First-principles data

* lithium tantalum oxide (LiTaO3) (R-3c, no. 167), at 4 GPa: HSE06@PBE calculated energy band gap 5.22 eV [measured: LiTaO3 (R3c) at ambient pressure: band gap 4.7 eV]
* CoAu2AgSn4 intermetallic (P2/m, no. 10), +0.5% uniaxial strain along [010]: PBEsol longest Ag–X distance (X = first-shell neighbor) 2.825 angstrom, avg. transverse strain εT -0.183 %